Si(100)-(2×1) surface with every surface dimer terminated by one Cl per atom, etch step (*Si)2SiCl2 + HCl(g) → (*Si)SiCl3 + *SiH (HCl breaking the Si-Si back bond; once the site has reacted with 1 Cl2), 1.18 nm² slab cell by transition-state theory on HSE06-D3(BJ)//r2SCAN+rVV10 (remark: r2SCAN+rVV10 missed its lab check on barriers; includes the strain of a crowded layer) -> base-10 logarithm of the forward rate per unoccupied site in s⁻¹, from the gas at 1 Torr, 25 °C -21.4, base-10 logarithm of the forward rate per unoccupied site in s⁻¹, from the gas at 1 Torr, 250 °C -11.2, base-10 logarithm of the forward rate per unoccupied site in s⁻¹, from the gas at 1 Torr, 600 °C -5.6, log10 k_ads→TS (s⁻¹) at 25 °C, adsorbed state as reactant -15.4, log10 k_ads→TS (s⁻¹) at 250 °C, adsorbed state as reactant -4.2
displacement of one H2O from [Zn(H2O)6]²⁺(aq) by NCS⁻(aq) to form [Zn(NCS)(H2O)5]⁺(aq), ligand, in any protonation state: thiocyanate by LC-ωPBE-D3(BJ)/SMD//B3LYP-D4 with no outer waters (remark: the same calculation in ωB97M-V/SMD missed its lab check; the method's mean absolute error on like measurements is 8.8 log units) -> log K for binding at 25 °C 6.0
initially bare m-ZrO2(-111) at an oxygen replacement density of 0.8 nm⁻², with 2 F taking the place of each O, 1.33 nm² slab cell by r2SCAN+rVV10 -> shift of the vacuum level from the unmodified surface, relative to the potential deep in the slab 0.07 eV
amorphous InGaZnO4 of low density (5.24 g/cm³), O atom (bonded to 2 Ga and 1 Zn; 3.00 Å from the defect) at an O vacancy holding two H (charge +2; as one H on metal and a hydroxyl; the missing O was bonded to 2 Ga and 1 Zn; nearest metals Ga at 1.7 Å, Ga at 1.9 Å, In at 4.0 Å, Ga at 4.0 Å and Zn at 4.2 Å) by HSE06 on r2SCAN geometries (remark: such values missed their lab check; a learned potential made the glass) -> ¹⁷O quadrupole coupling constant (C_Q) 4.81 MHz
monoclinic HfO2 (P21/c), vacancy of Hf next to a vacancy of O, charge -3, spin 1/2, on the O site with 3 Hf at a mean 2.08 Å, about C1 symmetry, nucleus: O with 2 Hf at 1.93 Å, 3.74 Å from the atom with the most spin by PBEsol on HSE06 geometries -> isotropic ¹⁷O HFCC -5.73 MHz, A_dip(¹⁷O) (A∥ = A_iso + 2A_dip) -1.11 MHz, e²qQ/h for ¹⁷O 1.38 MHz, site spin magnetisation (Voronoi-cell integration) 0.025 electrons
polar o-phase (Pca21) Hf0.5Zr0.5O2 (011) film with 8 layers of metal ions and vacuum on both sides, [001] polar axis, Hf and Zr on alternating atomic planes, HCl adsorbed on both surfaces at 3 per 37 Å² each by r2SCAN+rVV10 (remark: not checked against measurements; it may have no barrier to the lower form; only metastable) -> mean cation Bader charge QB in cation layer 1 from the positively polarised surface 2.58 e, mean cation Bader charge QB in cation layer 2 from the positively polarised surface 2.66 e, mean cation Bader charge QB in cation layer 3 from the positively polarised surface 2.67 e, mean cation Bader charge QB in cation layer 4 from the positively polarised surface 2.67 e, mean cation Bader charge QB in cation layer 5 from the positively polarised surface 2.67 e, mean cation Bader charge QB in cation layer 6 from the positively polarised surface 2.67 e
H⁻ formation from gaseous GeH3(OH) by electron-induced ion-pair dissociation, leaving GeH2(OH)⁺ by PBE0-D3(BJ)//ωB97X-D3(BJ) (remark: not checked against measurements) -> 0 K thermochemical threshold energy 10.35 eV
cubic Al2Ca (Fd-3m, no. 227), Al–Ca vacancy pair by PBEsol (remark: not checked against measurements) -> association energy for Al vacancy and Ca vacancy (isolated defects minus complex) 0.22 eV
polar orthorhombic (Pca21) Hf0.5Zr0.5O2 with Ti on 6.25% of the cation sites, (111) film at -3% biaxial strain, one quasi-random Hf15Zr15Ti2O64 cell, uniform polarization reversal through the tetragonal structure by HSE06 on r2SCAN+rVV10 geometries -> theoretical electronic band gap (at the transition state) 4.60 eV
hexagonal ZrReSi (P-62m, no. 189), at the r2SCAN equilibrium geometry by HSE06 -> ballistic conductance per unit area across the (0001) plane 0.276 ×10¹⁵ S/m², ballistic conductance per unit area across the (10-10) plane 0.134 ×10¹⁵ S/m², ballistic conductance per unit area across the (11-20) plane 0.140 ×10¹⁵ S/m², ballistic conductance per unit area across the (10-11) plane 0.260 ×10¹⁵ S/m²
2H-AlN, Bi dopant on an Al site by r2SCAN with HSE06 band edges (remark: spin-orbit coupling matters here, and is left out; a charge may not be stable; the host's gap may be too narrow) -> ε(−1/0) − Ev 4.94 eV, Ec − ε(−1/0) 0.66 eV, ε(−2/−1) − Ev 5.15 eV, Ec − ε(−2/−1) 0.44 eV
aqueous oxidation of the Si-Si bond of SiH2(OH)-SiH2PH2 (a cluster model of phosphorus-doped silicon) by peracetic acid, 3 extra explicit H2O, [etchant] = 1 M, multistep oxidation pathway by r2SCAN-D4/SMD//B3LYP-D4 (remark: this method missed its lab check) -> ΔG‡ at 25 °C (maximum rise in G from the reactants or any prior minimum) 60.3 kJ mol⁻¹, log10 k (Eyring, per bond, k in s⁻¹, 25 °C, 1 M etchant) 2.2